Calculated properties

crystal  space group  functional  result
NaNi2(SeO4)2(OH)·H2O  Cm  r2SCAN+U  energy separation to the next valence band of the same spin 0.07 eV
BaRhGa2  Pmmn  r2SCAN meta-GGA  EFG tensor eigenvalue V_zz for Ga 8.55 ×10²¹ V/m²; Ga quadrupolar asymmetry parameter η_Q 0.18; absolute value of the nuclear quadrupole coupling constant of gallium 35.4 MHz; highest ν_NQR(Ga) 17.8 MHz
Zr5Ga2Bi2  Cmce  r2SCAN meta-GGA  lightness in the CIE L*a*b* color space 73; a* 0.00; CIELAB b* (+ yellow, − blue) 5; C* (CIELAB color) 5
IrGe2  C2/m  r2SCAN meta-GGA  Re(ε) at 633 nm 14; imaginary part of the dielectric function at 633 nm 16
Pb5Ge3O11  P3  r2SCAN shifted to the HSE06 gap  photon energy hν at the 1 per micron onset of direct absorption 3.59 eV; calculated E_onset − E_g 0.06 eV; photon energy hν at the 10 per micron onset of direct absorption 4.60 eV; α_dir(589 nm) 0.00 per μm; ideal solar cell efficiency η (thickness L = 0.5 μm, direct absorption) 0.7 %
C18H14F4N2O2  P-1  HSE06 hybrid DFT  calculated smallest valence-to-conduction band separation at the same k-point 3.88 eV; calculated SOC-corrected band gap 3.84 eV
K2B2Se7  C2/c  r2SCAN + SOC  spin splitting of the valence band 0.00 meV; α (VB spin splitting) 0.00 eV Å; conduction-band spin splitting 0.00 meV; SOC-induced spin-splitting parameter α (conduction band) 0.00 eV Å
Ti2Si3  Fmmm  r2SCAN meta-GGA  ΔH_f -0.55 eV atom⁻¹